Computed values

Within hybrid DFT (HSE06), LaSc3As4Te4 (No. 6) is found to have a density of 6.314 g/cm³, a mean distance to the nearest neighbour of 2.830 Å, a lattice constant a of 7.375 Å, a lattice constant b of 3.962 Å, a lattice constant c of 9.755 Å and a β of the conventional cell of 90.27 °.
VNi3RuSi3 (No. 24) was studied in DFT (PBEsol), where its density equals 7.416 g/cm³, its mean distance to the nearest neighbour equals 2.396 Å, its lattice constant a equals 5.394 Å, its lattice constant b equals 5.401 Å, its lattice constant c equals 12.68 Å and its mean distance from Ru to its 14 nearest neighbours equals 2.654 Å.
NaLiMgCoF6 (No. 146) was studied in hybrid DFT (HSE06), where its density equals 3.375 g/cm³, its mean distance to the nearest neighbour equals 2.020 Å, its lattice constant a equals 5.260 Å, its lattice constant c equals 13.99 Å, its mean distance from Li to its 3 nearest neighbours equals 2.053 Å and its mean distance from Na to its 3 nearest neighbours equals 2.187 Å.
Within DFT (r2SCAN), Bi2SbAs5Te6 (No. 6) is found to have a density of 6.606 g/cm³, a mean distance to the nearest neighbour of 2.770 Å, a lattice constant a of 7.163 Å, a lattice constant b of 4.161 Å, a lattice constant c of 14.42 Å and a β of the conventional cell of 100.7 °.
Within hybrid DFT (HSE06), Rh4Bi3PS4 (No. 146) is found to have a density of 9.053 g/cm³, a mean distance to the nearest neighbour of 2.404 Å, a lattice constant a of 8.465 Å, a lattice constant c of 10.62 Å, a mean distance from Bi to its 4 nearest neighbours of 2.620 Å and a mean distance from P to its 4 nearest neighbours of 2.351 Å.
Within DFT (r2SCAN), Re6Fe6AlGa3 (Fmm2) is found to have a density of 12.97 g/cm³, a mean distance to the nearest neighbour of 2.587 Å, a lattice constant a of 6.303 Å, a lattice constant b of 8.235 Å, a lattice constant c of 16.66 Å and a mean distance from Ga to its 14 nearest neighbours of 2.774 Å.
Within HSE06+D3, Y2In2SeS5 (Cm) is found to have a density of 4.116 g/cm³, a mean distance to the nearest neighbour of 2.530 Å, a lattice constant a of 19.91 Å, a lattice constant b of 4.018 Å, a lattice constant c of 6.963 Å and a β of the conventional cell of 110.5 °.
Within DFT (r2SCAN), Pd4Ag3AuZn2 (Amm2) is found to have a density of 11.57 g/cm³, a mean distance to the nearest neighbour of 2.689 Å, a lattice constant a of 4.152 Å, a lattice constant b of 4.155 Å, a lattice constant c of 17.93 Å and a mean distance from Au to its 12 nearest neighbours of 2.886 Å.
SrGe2I3Br3 (Cm) was studied in r²SCAN+rVV10, where its density equals 4.462 g/cm³, its mean distance to the nearest neighbour equals 2.908 Å, its lattice constant a equals 17.94 Å, its lattice constant b equals 4.287 Å, its lattice constant c equals 8.380 Å and its β of the conventional cell equals 99.77 °.
Within DFT (r2SCAN), Pd12Al3Cd (No. 229) is found to have a density of 10.24 g/cm³, a mean distance to the nearest neighbour of 2.724 Å, a lattice constant a of 7.813 Å, a mean distance from Cd to its 12 nearest neighbours of 2.807 Å and a mean distance from Al to its 12 nearest neighbours of 2.748 Å.
Within DFT (r2SCAN), Zr4Nb2Fe3Zn3 (No. 12) is found to have a density of 7.573 g/cm³, a mean distance to the nearest neighbour of 2.728 Å, a lattice constant a of 13.71 Å, a lattice constant b of 4.566 Å, a lattice constant c of 6.407 Å and a β of the conventional cell of 90.26 °.
Within DFT (r2SCAN), AlGa3Si2O10 (Cm) is found to have a density of 4.785 g/cm³, a mean distance to the nearest neighbour of 1.799 Å, a lattice constant a of 9.558 Å, a lattice constant b of 3.539 Å, a lattice constant c of 9.282 Å and a β of the conventional cell of 90.74 °.
Experimentally, Ag2HgGeS4 (orthorhombic) has a density of 5.629 g/cm³ (calculated from X-ray cell). Within DFT (r2SCAN), Ag2HgGeS4 (No. 82) is found to have a density of 5.523 g/cm³, a mean distance to the nearest neighbour of 2.357 Å, a lattice constant a of 5.799 Å, a lattice constant c of 11.04 Å and a mean distance from S to its 4 nearest neighbours of 2.478 Å.
LaAuAl5Ga (P4mm) was studied in DFT (r2SCAN), where its density equals 5.710 g/cm³, its mean distance to the nearest neighbour equals 2.661 Å, its lattice constant a equals 4.379 Å, its lattice constant c equals 8.196 Å, its mean distance from Ga to its 5 nearest neighbours equals 2.580 Å and its mean distance from Al to its 5 nearest neighbours equals 2.650 Å.
Cs2CdNiF6 (No. 225) was studied in hybrid DFT (HSE06) (remark: not the ground state), where its density equals 5.575 g/cm³, its mean distance to the nearest neighbour equals 2.288 Å, its lattice constant a equals 8.691 Å and its mean distance from Cs to its 12 nearest neighbours equals 3.075 Å.
Within DFT (PBEsol), RbNa2Au3BiSb (No. 160) is found to have a density of 8.200 g/cm³, a mean distance to the nearest neighbour of 2.954 Å, a lattice constant a of 5.835 Å, a lattice constant c of 21.69 Å, a mean distance from Bi to its 3 nearest neighbours of 2.789 Å and a mean distance from Sb to its 3 nearest neighbours of 2.693 Å.
Ca10N4Se3S (No. 1) was studied in hybrid DFT (HSE06), where its density equals 3.101 g/cm³, its mean distance to the nearest neighbour equals 2.495 Å, its lattice constant a equals 7.026 Å, its lattice constant b equals 7.064 Å, its lattice constant c equals 8.930 Å and its mean distance from Se to its 7 nearest neighbours equals 2.974 Å.
Bi3Sb3Te8 (No. 12) was studied in DFT (r2SCAN), where its density equals 6.856 g/cm³, its mean distance to the nearest neighbour equals 3.098 Å, its β of the conventional cell equals 125.7 °, its mean distance from Bi to its 6 nearest neighbours equals 3.158 Å and its mean distance from Sb to its 6 nearest neighbours equals 3.113 Å.
Within hybrid DFT (HSE06), Ga6PSb2As3 (No. 1) is found to have a density of 5.219 g/cm³, a mean distance to the nearest neighbour of 2.457 Å, a lattice constant a of 5.795 Å, a lattice constant b of 7.096 Å, a lattice constant c of 8.198 Å and a mean distance from As to its 4 nearest neighbours of 2.475 Å.
MgOsO4 (No. 13) was studied in DFT (r2SCAN), where its density equals 7.098 g/cm³, its mean distance to the nearest neighbour equals 1.907 Å, its lattice constant a equals 4.551 Å, its lattice constant b equals 5.601 Å, its lattice constant c equals 5.118 Å and its β of the conventional cell equals 92.33 °.
Within DFT (r2SCAN), Ga5P2As3 (No. 44) is found to have a density of 4.860 g/cm³, a mean distance to the nearest neighbour of 2.394 Å, a lattice constant a of 3.946 Å, a lattice constant b of 19.74 Å, a lattice constant c of 5.575 Å and a mean distance from Ga to its 4 nearest neighbours of 2.416 Å.
Within DFT (r2SCAN), NbV3Cr2Co2 (No. 107) (remark: doubtful) is found to have a density of 7.537 g/cm³, a mean distance to the nearest neighbour of 2.528 Å, a lattice constant a of 4.197 Å, a lattice constant c of 11.70 Å, a mean distance from V to its 14 nearest neighbours of 2.721 Å and a mean distance from Nb to its 14 nearest neighbours of 2.748 Å.
Sn2SiN4 (No. 74) was studied in hybrid DFT (HSE06), where its density equals 6.726 g/cm³, its mean distance to the nearest neighbour equals 1.973 Å, its lattice constant a equals 6.033 Å, its lattice constant b equals 6.136 Å, its lattice constant c equals 8.578 Å and its mean distance from Si to its 4 nearest neighbours equals 1.943 Å.
Ca3PBr2Cl (No. 123) was studied in hybrid DFT (HSE06), where its density equals 2.910 g/cm³, its mean distance to the nearest neighbour equals 2.893 Å, its lattice constant a equals 5.787 Å, its lattice constant c equals 5.905 Å, its mean distance from Br to its 4 nearest neighbours equals 2.923 Å and its mean distance from Cl to its 4 nearest neighbours equals 2.893 Å.